HSE06 + one-dimensional multiphonon theory gives substitutional Mg on the Hf site complexed with substitutional Ti on the Hf site in baddeleyite-type hafnium(IV) oxide (spin state with total moment 0 μB for defect charge -2 and 1 μB for defect charge -3) (remark: the pair isn't bound at some charges; such values missed their lab check badly, and real capture can be far faster) a direct nonradiative multiphonon electron capture cross section at room temperature, initial charge state -2 of 2.2e-19 cm², a direct nonradiative multiphonon electron capture cross section at T = 150 K, initial charge state -2 of 1.5e-20 cm², a direct nonradiative multiphonon electron capture cross section at T = 450 K, initial charge state -2 of 7.4e-19 cm², an electron capture coefficient C_n at room temperature by direct multiphonon capture, initial charge state -2 of 2e-12 cm³/s and an E_σ for electron capture near 300 K, initial charge state q = -2 of 0.09 eV.
r2SCAN + one-dimensional multiphonon theory with HSE06 coupling gives substitutional N on the C site complexed with substitutional O on the C site in 4H-carborundum (hh configuration (hexagonal C site + hexagonal C site), total magnetic moment 1 μB for q = +2 and 0 μB for q = +1, metastable configuration for q = +1) (remark: the pair isn't bound at some charges; from an extrapolated curve; such values missed their lab check badly, and real capture can be far faster) a hole trapping cross-section at room temperature, direct multiphonon mechanism, trap charge +1 before capture of 2.7e-18 cm².